DFT results

When an O atom (neighbours Zn at 2.05 Å (which has 4 O), In at 2.07 Å (5 O), In at 2.15 Å (5 O), In at 2.39 Å (5 O); 3.62 Å from the defect) at an O vacancy holding one H (charge -1; as H on metal; the missing O was bonded to 2 In and 2 Zn; nearest metals Zn at 1.9 Å, In at 1.9 Å, Zn at 2.1 Å, In at 2.4 Å and Zn at 2.7 Å) in amorphous In-Zn oxide (In:Zn = 1:3) is calculated with r2SCAN (remark: not checked against measurements; a learned potential made the glass; it may ionize in a larger cell; metals trap two of the electrons, and in HSE06 such forms are almost never as stable as charge +1; without the cell's charged background, about 0.2 eV higher per unit of positive charge; with the core hole its sign may differ), the initial-state contribution to the O 1s binding energy shift from the average over O atoms in the defect-free film is 0.25 eV and the initial-state O 1s core-level shift (CLS) from the same atom's binding energy in the pristine structure is -0.45 eV.

We ran r2SCAN on an O atom (bonded to 3 In and 1 Ga; 3.68 Å from the defect) at interstitial H (charge +1; as a hydroxyl; nearest metals In at 2.5 Å, In at 2.7 Å, In at 2.9 Å, In at 3.2 Å and In at 3.3 Å) in amorphous In-Ga-O with In:Ga = 3:1 (remark: not checked against measurements; a learned potential made the glass; without the cell's charged background, about 0.2 eV higher per unit of positive charge; with the core hole its sign may differ) and found that its initial-state contribution to the O 1s binding energy shift from the average over O atoms in the defect-free film is 0.16 eV and its initial-state O 1s core-level shift (CLS) from the same atom's binding energy in the pristine structure is 0.14 eV.

When an O atom (bonded to 3 Ga; 2.61 Å from the defect) at an O vacancy with one H 2.5 Å away (charge -1; as H on metal; the missing O was bonded to 3 Ga; the metals nearest to the vacant site are Ga at 1.1 Å, Ga at 1.6 Å, Ga at 2.5 Å, Ga at 3.1 Å and Ga at 3.4 Å) in non-crystalline Ga2O3 is calculated with r2SCAN (remark: not checked against measurements; a learned potential made the glass; metals trap two of the electrons; without the cell's charged background, about 0.2 eV higher per unit of positive charge; with the core hole its sign may differ), the initial-state contribution to the O 1s binding energy shift from the average over O atoms in the defect-free film is -0.11 eV and the initial-state O 1s core-level shift (CLS) from the same atom's binding energy in the pristine structure is 0.02 eV.

When an O atom (bonded to 3 Ga; 2.62 Å from the defect) at an O vacancy holding one H (charge -1; as H on metal; the missing O was bonded to 3 Ga; nearest metals Ga at 1.2 Å, Ga at 1.8 Å, Ga at 2.8 Å, Ga at 2.9 Å and Zn at 3.5 Å) in amorphous Ga-Zn-O with Ga:Zn = 2:1 is calculated with r2SCAN (remark: not checked against measurements; a learned potential made the glass; metals trap two of the electrons; without the cell's charged background, about 0.2 eV higher per unit of positive charge; with the core hole its sign may differ), the initial-state contribution to the O 1s binding energy shift from the average over O atoms in the defect-free film is -0.12 eV and the initial-state O 1s core-level shift (CLS) from the same atom's binding energy in the pristine structure is -0.33 eV.

When an O atom (bonded to 3 In and 1 Ga; 3.58 Å from the defect) at interstitial H (charge -1; as H on metal; nearest metals Ga at 1.5 Å, In at 2.0 Å, In at 2.8 Å, Ga at 3.1 Å and In at 3.5 Å) in amorphous In-Ga-O with In:Ga = 1:1 is calculated with r2SCAN (remark: not checked against measurements; a learned potential made the glass; usually not the lowest form at this charge; without the cell's charged background, about 0.2 eV higher per unit of positive charge; with the core hole its sign may differ), the initial-state contribution to the O 1s binding energy shift from the average over O atoms in the defect-free film is -0.18 eV and the initial-state O 1s core-level shift (CLS) from the same atom's binding energy in the pristine structure is -0.17 eV.

When an O atom (bonded to 2 Ga and 1 Zn; 3.17 Å from the defect) at interstitial H (charge -1; as H on metal; nearest metals Ga at 1.6 Å, Zn at 2.2 Å, Zn at 2.8 Å, Ga at 2.9 Å and Ga at 3.0 Å) in amorphous Ga-Zn-O with Ga:Zn = 5:1 is calculated with r2SCAN (remark: not checked against measurements; a learned potential made the glass; usually not the lowest form at this charge; without the cell's charged background, about 0.2 eV higher per unit of positive charge; with the core hole its sign may differ), the initial-state contribution to the O 1s binding energy shift from the average over O atoms in the defect-free film is -0.08 eV and the initial-state O 1s core-level shift (CLS) from the same atom's binding energy in the pristine structure is 0.02 eV.

We ran r2SCAN on an O atom (bonded to 1 In and 3 Zn; 2.54 Å from the defect) at interstitial H (charge -1; as a hydroxyl; nearest metals Zn at 2.3 Å, Zn at 2.4 Å, Zn at 2.5 Å, In at 2.5 Å and Zn at 2.8 Å) in amorphous In-Ga-Zn oxide (In:Ga:Zn = 5:1:6) (remark: not checked against measurements; a learned potential made the glass; it may ionize in a larger cell; metals trap two of the electrons, and in HSE06 such forms are almost never as stable as charge +1; without the cell's charged background, about 0.2 eV higher per unit of positive charge; with the core hole its sign may differ) and found that its initial-state contribution to the O 1s binding energy shift from the average over O atoms in the defect-free film is -0.05 eV and its initial-state O 1s core-level shift (CLS) from the same atom's binding energy in the pristine structure is 0.04 eV.

We ran r2SCAN on an O atom (bonded to 1 In and 2 Ga; 2.80 Å from the defect) at an O vacancy (charge +2; the missing O was bonded to 1 In and 2 Ga; nearest metals Ga at 1.8 Å, In at 2.1 Å, Ga at 2.6 Å, Ga at 3.2 Å and In at 3.3 Å) in amorphous In-Ga oxide (In:Ga = 1:2) (remark: not checked against measurements; a learned potential made the glass; includes a lasting rearrangement of the glass; without the cell's charged background, about 0.2 eV higher per unit of positive charge; with the core hole its sign may differ) and found that its initial-state contribution to the O 1s binding energy shift from the average over O atoms in the defect-free film is 0.22 eV and its initial-state O 1s core-level shift (CLS) from the same atom's binding energy in the pristine structure is 0.30 eV.

We ran r2SCAN on an O atom (bonded to 2 In and 2 Ga; to 3 In and 2 Ga without the defect; 3.24 Å from the defect) at an O vacancy holding two H (charge 0; as two H on metals; the missing O was bonded to 2 In and 2 Ga; nearest metals Ga at 2.0 Å, Ga at 2.0 Å, In at 2.6 Å, In at 2.6 Å and Ga at 3.5 Å) in amorphous In-Ga-O with In:Ga = 2:1 (remark: not checked against measurements; a learned potential made the glass; with the core hole its sign may differ) and found that its initial-state contribution to the O 1s binding energy shift from the average over O atoms in the defect-free film is 0.19 eV and its initial-state O 1s core-level shift (CLS) from the same atom's binding energy in the pristine structure is 0.06 eV.

When an O atom (bonded to 3 Ga and 1 Zn; to 2 Ga and 1 Zn without the defect; 2.47 Å from the defect) at interstitial H (charge -1; as H on metal; nearest metals Ga at 1.7 Å, Zn at 1.9 Å, Zn at 2.6 Å, Ga at 3.1 Å and Ga at 3.3 Å) in a-In–Ga–Zn–O with cation ratio In:Ga:Zn = 1:4:1 is calculated with r2SCAN (remark: not checked against measurements; a learned potential made the glass; usually not the lowest form at this charge; without the cell's charged background, about 0.2 eV higher per unit of positive charge; with the core hole its sign may differ), the initial-state contribution to the O 1s binding energy shift from the average over O atoms in the defect-free film is 0.73 eV and the initial-state O 1s core-level shift (CLS) from the same atom's binding energy in the pristine structure is 0.28 eV.

We ran r2SCAN on an O atom (bonded to 1 In and 2 Ga; 3.94 Å from the defect) at interstitial H (charge +1; as a hydroxyl; nearest metals Zn at 2.2 Å, In at 2.4 Å, In at 2.6 Å, Ga at 2.6 Å and In at 2.9 Å) in a-In–Ga–Zn–O with cation ratio In:Ga:Zn = 3:1:1 (remark: not checked against measurements; a learned potential made the glass; without the cell's charged background, about 0.2 eV higher per unit of positive charge; with the core hole its sign may differ) and found that its initial-state contribution to the O 1s binding energy shift from the average over O atoms in the defect-free film is -0.26 eV and its initial-state O 1s core-level shift (CLS) from the same atom's binding energy in the pristine structure is 0.04 eV.

When an O atom (bonded to 1 Ga and 3 Zn; 3.19 Å from the defect) at an O vacancy (charge 0; the missing O was bonded to 2 Ga and 1 Zn; nearest metals Zn at 1.5 Å, Ga at 1.9 Å, Ga at 2.4 Å, Ga at 2.9 Å and Zn at 3.2 Å) in amorphous Ga-Zn-O with Ga:Zn = 1:2 is calculated with r2SCAN (remark: not checked against measurements; a learned potential made the glass; includes a lasting rearrangement of the glass; with the core hole its sign may differ), the initial-state contribution to the O 1s binding energy shift from the average over O atoms in the defect-free film is -0.19 eV and the initial-state O 1s core-level shift (CLS) from the same atom's binding energy in the pristine structure is -0.05 eV.

When an O atom (bonded to 2 In, 1 Ga and 1 Zn; 3.20 Å from the defect) at an O vacancy (charge +2; the missing O was bonded to 4 In; nearest metals In at 2.1 Å, In at 2.4 Å, In at 2.4 Å, In at 2.7 Å and In at 3.6 Å) in a-In–Ga–Zn–O with cation ratio In:Ga:Zn = 10:1:1 is calculated with r2SCAN (remark: not checked against measurements; a learned potential made the glass; without the cell's charged background, about 0.2 eV higher per unit of positive charge; with the core hole its sign may differ), the initial-state contribution to the O 1s binding energy shift from the average over O atoms in the defect-free film is 0.79 eV and the initial-state O 1s core-level shift (CLS) from the same atom's binding energy in the pristine structure is 0.35 eV.

When an O atom (bonded to 2 In and 1 Zn; 2.62 Å from the defect) at interstitial H (charge -1; as a hydroxyl; nearest metals Zn at 2.5 Å, Zn at 2.6 Å, In at 2.8 Å, Ga at 2.9 Å and Zn at 3.1 Å) in amorphous InGaZnO4 of low density (5.24 g/cm³) is calculated with r2SCAN (remark: not checked against measurements; a learned potential made the glass; the structure isn't a minimum in HSE06; metals trap two of the electrons, and in HSE06 such forms are almost never as stable as charge +1; without the cell's charged background, about 0.2 eV higher per unit of positive charge; with the core hole its sign may differ), the initial-state contribution to the O 1s binding energy shift from the average over O atoms in the defect-free film is -0.36 eV and the initial-state O 1s core-level shift (CLS) from the same atom's binding energy in the pristine structure is 0.08 eV.

When an O atom (neighbours Ga at 1.90 Å (which has 4 O), Zn at 2.04 Å (4 O), Zn at 2.19 Å (4 O), In at 2.21 Å (5 O); 2.19 Å from the defect) at an O vacancy (charge 0; the missing O was bonded to 3 In and 1 Zn; nearest metals In at 2.2 Å, In at 2.3 Å, Zn at 2.4 Å, Zn at 3.2 Å and Zn at 3.2 Å) in a-In–Ga–Zn–O with cation ratio In:Ga:Zn = 2:1:3 is calculated with r2SCAN (remark: not checked against measurements; a learned potential made the glass; it may ionize in a larger cell; includes a lasting rearrangement of the glass; with the core hole its sign may differ), the initial-state contribution to the O 1s binding energy shift from the average over O atoms in the defect-free film is 0.71 eV and the initial-state O 1s core-level shift (CLS) from the same atom's binding energy in the pristine structure is 0.90 eV.

When an O atom (bonded to 1 In and 3 Zn; 2.92 Å from the defect) at interstitial H (charge -1; as a hydroxyl; nearest metals Zn at 2.5 Å, Zn at 2.5 Å, In at 2.7 Å, In at 2.9 Å and Zn at 3.0 Å) in amorphous In-Zn oxide (In:Zn = 1:2) is calculated with r2SCAN (remark: not checked against measurements; a learned potential made the glass; it may ionize in a larger cell; metals trap two of the electrons, and in HSE06 such forms are almost never as stable as charge +1; includes a lasting rearrangement of the glass; without the cell's charged background, about 0.2 eV higher per unit of positive charge; with the core hole its sign may differ), the initial-state contribution to the O 1s binding energy shift from the average over O atoms in the defect-free film is 0.12 eV and the initial-state O 1s core-level shift (CLS) from the same atom's binding energy in the pristine structure is 0.02 eV.